{"compound": "solid Zr(C6H6NO)2(OiPr)2 (C6H6NO has SMILES Cc1cccc([O-])n1)", "system": "molecular solid, P21/c, 8 f.u. per primitive cell, assumed isostructural with the titanium analogue", "method": "PBE0-D4//rev-vdW-DF2", "remark": "the same calculation in rev-vdW-DF2 missed its lab check on differences between like compounds", "magnitude of the static lattice energy (vibrations neglected) [kJ/mol]": 119.4, "sublimation enthalpy at 298 K, estimated as the static lattice energy magnitude minus 2RT [kJ/mol]": 114.5, "D4 dispersion correction to the static sublimation energy [kJ/mol]": 126.0}
{"compound": "sublimation Cu3(C4H2F3N2)3(s) → Cu3(C4H2F3N2)3(g) (C4H2F3N2 has SMILES FC(F)(F)c1cc[n-]n1)", "system": "molecular solid, P21/c, 8 f.u. per primitive cell", "method": "rev-vdW-DF2", "remark": "this method missed its lab check on differences between like compounds; this functional's sublimation energies depend on the pseudopotentials", "magnitude of the static lattice energy (vibrations neglected) [kJ/mol]": 157.8, "sublimation enthalpy at 298 K, estimated as the static lattice energy magnitude minus 2RT [kJ/mol]": 152.9, "cohesive energy of the crystal relative to unrelaxed molecules [kJ/mol]": 164.2, "monomer relaxation energy E(optimized) − E(crystal geometry) [kJ/mol]": -6.4}
{"compound": "sublimation Ca2(iPr-guan)4(s) → Ca2(iPr-guan)4(g)", "system": "molecular solid, P-1, 2 f.u. per primitive cell, assumed isostructural with the strontium analogue", "method": "r2SCAN+rVV10//rev-vdW-DF2", "remark": "the same calculation in rev-vdW-DF2 missed its lab check on differences between like compounds", "magnitude of the static lattice energy (vibrations neglected) [kJ/mol]": 195.6, "sublimation enthalpy at 298 K, estimated as the static lattice energy magnitude minus 2RT [kJ/mol]": 190.7}
{"compound": "solid Lu(C5Me5)2(allyl)", "system": "molecular solid, I-4, 4 f.u. per primitive cell", "method": "r2SCAN-D4//rev-vdW-DF2", "remark": "the same calculation in rev-vdW-DF2 missed its lab check on differences between like compounds", "magnitude of the static lattice energy (vibrations neglected) [kJ/mol]": 113.1, "sublimation enthalpy at 298 K, estimated as the static lattice energy magnitude minus 2RT [kJ/mol]": 108.1, "D4 dispersion correction to the static sublimation energy [kJ/mol]": 75.7}
{"compound": "solid Ti(C6H6NO)2(OiPr)2 (C6H6NO has SMILES Cc1cccc([O-])n1)", "system": "molecular crystal, space group P21/c, 8 formula units per primitive cell", "method": "rev-vdW-DF2", "remark": "this method missed its lab check on differences between like compounds; this functional's sublimation energies depend on the pseudopotentials", "magnitude of the static lattice energy (vibrations neglected) [kJ/mol]": 135.6, "sublimation enthalpy at 298 K, estimated as the static lattice energy magnitude minus 2RT [kJ/mol]": 130.6, "cohesive energy of the crystal relative to unrelaxed molecules [kJ/mol]": 144.7, "monomer relaxation energy E(optimized) − E(crystal geometry) [kJ/mol]": -9.2}
{"compound": "solid La(C5Me5)2(C5HMe4) (C5HMe4 has SMILES Cc1c(C)c(C)[cH-]c1C)", "system": "molecular crystal, space group P-1, 4 formula units per primitive cell, hypothetical packing copied from the Dy analogue", "method": "rev-vdW-DF2", "remark": "this method missed its lab check on differences between like compounds; this functional's sublimation energies depend on the pseudopotentials", "magnitude of the static lattice energy (vibrations neglected) [kJ/mol]": 147.9, "sublimation enthalpy at 298 K, estimated as the static lattice energy magnitude minus 2RT [kJ/mol]": 142.9, "cohesive energy of the crystal relative to unrelaxed molecules [kJ/mol]": 164.6, "monomer relaxation energy E(optimized) − E(crystal geometry) [kJ/mol]": -16.7}
{"compound": "solid Sr(hmds)2(tmeda)", "system": "molecular solid, C2/c, 2 f.u. per primitive cell", "method": "PBE0-D4//rev-vdW-DF2", "remark": "the same calculation in rev-vdW-DF2 missed its lab check on differences between like compounds", "magnitude of the static lattice energy (vibrations neglected) [kJ/mol]": 140.5, "sublimation enthalpy at 298 K, estimated as the static lattice energy magnitude minus 2RT [kJ/mol]": 135.6, "D4 dispersion correction to the static sublimation energy [kJ/mol]": 145.9}
{"compound": "solid Zr(C8H14NO2)2(NEt2)2 (C8H14NO2 has SMILES COCCN=C(C)C=C(C)[O-])", "system": "molecular solid, P21/c, 4 f.u. per primitive cell", "method": "rev-vdW-DF2", "remark": "this method missed its lab check on differences between like compounds; this functional's sublimation energies depend on the pseudopotentials", "magnitude of the static lattice energy (vibrations neglected) [kJ/mol]": 158.6, "sublimation enthalpy at 298 K, estimated as the static lattice energy magnitude minus 2RT [kJ/mol]": 153.7, "cohesive energy of the crystal relative to unrelaxed molecules [kJ/mol]": 169.0, "monomer relaxation energy E(optimized) − E(crystal geometry) [kJ/mol]": -10.4}
{"compound": "solid Hf(C15H39N4Si3)(Me) (C15H39N4Si3 has SMILES C[Si](C)(C)[N-]CCN(CC[N-][Si](C)(C)C)CC[N-][Si](C)(C)C)", "system": "molecular crystal, space group Pbca, 8 formula units per primitive cell, hypothetical packing copied from the Zr analogue", "method": "r2SCAN-D4//rev-vdW-DF2", "remark": "the same calculation in rev-vdW-DF2 missed its lab check on differences between like compounds", "magnitude of the static lattice energy (vibrations neglected) [kJ/mol]": 107.3, "sublimation enthalpy at 298 K, estimated as the static lattice energy magnitude minus 2RT [kJ/mol]": 102.3, "D4 dispersion correction to the static sublimation energy [kJ/mol]": 81.6}